Calculated properties

α-cristobalite SiO2(101) with 4.9 single silanols per nm², band of the antisymmetric Zr-Cl stretch of Cl bonded to Zr (one mode per cell) at the reacting site after the step Hf-O-H* + ZrCl4 → Hf-O-ZrCl3* + HCl (earlier: HfCl4 binds at O-H and loses Cl as HCl, then H2O replaces the grafted group's Cl with OH, releasing HCl (three times)), 1.6 nm² cell
functional: rev-vdW-DF2
remark: the product may have lower forms
mean bond distance of the stretching bonds: 2.355 angstrom

Si(100)-2×1 saturated with one OH and one H per dimer (OH groups aligned on one side of the row), band of the C-H stretch of CH2 bonded to C and N (the higher in wavenumber of 2 such; one mode per cell) at the reacting site after the step O-H* + Hf(NEtMe)4 → O-Hf(NEtMe)3* + HNEtMe, in-plane cell area of 1.2 nm²
functional: GGA-PBEsol
remark: the product may have lower forms
mean bond distance of the stretching bonds: 1.108 angstrom